Calculated properties

| compound | space group | system | experiment | functional | remark | result |
|---|---|---|---|---|---|---|
| hydroxylated monoclinic HfO2(-111) with terminal and bridging OH densities of 2.3 and 2.3 nm⁻² respectively | - | band of the antisymmetric C-F stretch of CF bonded to C and two F (mixed with the skeletal bend at C bonded to C and three F; the higher in wavenumber of 2 such; one mode per cell) at the reacting site after the step OH* + CF3COOH → O2CCF3* + H2O, 1.3 nm² supercell | - | r²SCAN+rVV10 | the product may have lower forms | average bond length for the stretching mode 1.331 angstrom; Cartesian force constant of the bonded pair projected onto the bond axis 26.5 eV/Å²; participation of the named motion in the band 57 % |
| gas-phase reaction RhCp(CO)2 → Rh(CO)2 + Cp | - | - | - | ωB97M(2)//PBE0-D3(BJ) | not checked against measurements; far from the other functionals | bond dissociation enthalpy at 298 K 412.7 kJ mol⁻¹ |
| Si | Fd-3m | Pb_Si at the (111) intrinsic stacking fault, charge state 0 | - | PBEsol on rescaled r²SCAN geometries (VASP) | not checked against measurements | ΔE_seg (site adjacent to the fault plane, nearest position, negative = segregation favored) -0.080 eV |
| amorphous In-Ga-O with In:Ga = 1:5 | - | O atom (neighbours Ga at 1.81 Å (which has 4 O), Ga at 1.97 Å (5 O), In at 2.10 Å (5 O); 2.43 Å from the defect) at interstitial H (charge -1; as H on metal; nearest metals Ga at 1.5 Å, Ga at 2.5 Å, In at 2.5 Å, Ga at 3.0 Å and Ga at 3.2 Å) | - | HSE06 ΔSCF on r²SCAN geometries | not checked against measurements; a learned potential made the glass; usually not the lowest form at this charge; includes a lasting rearrangement of the glass; without the cell's charged background, about 0.2 eV higher per unit of positive charge | O 1s binding energy relative to the average for oxygen in the defect-free film -0.66 eV |
| Ni2Si | Pnma | (110) facet, outer planes as cut: Ni/Ni/Ni/Si at depths of 0.0/0.2/0.6/0.8 Å, axes: 5.0 × 3.7 × 7.0 Å | Ni2Si (Pnma): work function = 4.94 eV | rev-vdW-DF2 | not checked against measurements | E_vac − EF 4.8 eV |
| amorphous Si3N4 with 4.3 NH2 and 4.3 NH per nm² | - | N atom (bonded to 3 H, and to Si of the surface; donating an H bond to N) of intact adsorbed NH3, coverage 0.86 per nm² | - | PBEsol ΔSCF on r²SCAN+rVV10 geometries | its lab check passed, but had no case like this; one small patch, and a learned potential made the glass; the surface is metastable, as it has a lower form | N 1s core-electron binding energy (CEBE) from the adsorbate-free substrate's vacuum level on a scale anchored to one measured line 404.52 eV; N 1s binding energy shift relative to the substrate peak 3.36 eV |
| a 3-atom Ni cluster on bare Ge(100), with buckled dimers (p(2×2)) | - | lowest form found, including any reaction with the surface | - | PBEsol | the same calculation in r2SCAN+rVV10 missed its lab check; an atom lies within the surface; it reacts with the surface, and a lower structure may well be missing | cluster binding energy per atom vs. separated adatoms on the surface (positive = bound) 0.26 eV; E_f/atom, referenced to the bulk metal 0.39 eV; Eb/n relative to isolated gas-phase atoms (positive = bound) 5.07 eV |
| O(2×2)/Ru(0001) surface with hcp-site O at 1/4 ML coverage | - | C atom (in C6H6Mo; bonded to H, 2 C and Mo; one of 6 alike) of reacted Mo(C6H6)2 (split into C6H6Mo (on O and Ru) and C6H6 (with no bond to the surface)), surface concentration Γ = 0.99 nm⁻² | - | RPBE ΔSCF on r²SCAN+rVV10 geometries | its lab check passed, but had no case like this; other products may be lower | binding energy Eb of the carbon 1s level with respect to the Fermi energy after calibration to one experimental line 284.53 eV |
| the gas-phase dissociative ionization e⁻ + CrOBr → CrBr + O⁺ + 2 e⁻ | - | - | - | PBE0-D3(BJ)//ωB97X-D3(BJ) | not checked against measurements | thermodynamic threshold energy at 0 K 18.39 eV |
| Co monomer on Cu(100) with a quarter of the first-layer atoms replaced by Sn | - | - | - | r²SCAN+rVV10 | the adatom is metastable, as it's lower once it enters or rearranges the surface; the added element's arrangement is assumed | adatom–surface-atom exchange energy -0.231 eV |
| gas-phase reaction BH2(tBu) → BH3 + Me2C=CH2 | - | - | - | transition-state theory on CCSD(T)//PBE0-D3(BJ) | not checked against measurements; the saddle lies below the separated products | log10[k∞(200 °C)/s⁻¹] 3.5; log10[k∞(300 °C)/s⁻¹] 5.0; log10[k∞(400 °C)/s⁻¹] 6.1 |
| GaF3(01-12) with one added GaF3 unit | - | reaction Ga* + 3 F* + 2 Al(CH3)3(g) → GaF(CH3)2(g) + 2 AlF(CH3)2(g) at the added Ga atom (originally bonded to 6 F), surface unit cell of 2.01 nm² | - | RPBE//r²SCAN+rVV10 | r2SCAN+rVV10 missed its lab check on which materials etch | net reaction energy per atom removed -1.66 eV |